Simulation summary

Formula & System & Functional & Remark & Result \\
\hline
amorphous 2:1:3 indium-gallium-zinc oxide & In atom (bonded to 5 O; 3.78 Å from the defect) at an O vacancy (charge 0; the missing O was bonded to 2 In and 2 Zn; nearest metals Zn at 1.6 Å, In at 1.7 Å, In at 2.4 Å, Zn at 2.4 Å and Zn at 3.7 Å) & r2SCAN & not checked against measurements; a learned potential made the glass; with the core hole its sign may differ & initial-state In 1s binding-energy shift (relative to its element's mean in the defect-free film) 0.18 eV; initial-state In 1s binding-energy shift (relative to the same atom without the defect) -0.13 eV \\
gas-phase dissociative electron attachment e⁻ + Ta(iPr)F4 → Ta(iPr)F3⁻ (rearranged) + F & - & PBE0-D3(BJ)//ωB97X-D3(BJ) & not checked against measurements & thermochemical threshold energy at 0 K 4.95 eV \\
intermediate of the gas-phase reaction Hf(CH3O)3Cp + HOSiH2OSiH2OH → Hf(OSiH2OSiH2OH)(CH3O)3 + CpH & singlet, whose only reacting bonds are the old H-O and the new Hf-O and the new H-C; path: direct proton transfer from the second OH; second reactant: a molecular model of a pair of neighbouring silanols; surface modeled: silica & PW6B95-D3(BJ)//ωB97X-D3(BJ) & not checked against measurements & enthalpy at 298 K relative to the separated reactants -67.1 kJ/mol \\
an isolated pair of neutral Zn and Sr atoms & lowest electronic state found, classical scattering by the repulsive part of the potential, Sr striking Zn at rest, by laboratory energy & scalar-relativistic r2SCAN & not checked against measurements & nuclear stopping cross section (at 234 eV) 467 eV Å²; nuclear stopping cross section (at 702 eV) 854 eV Å²; nuclear stopping cross section (at 2340 eV) 1590 eV Å²; nuclear stopping cross section (at 7020 eV) 2510 eV Å² \\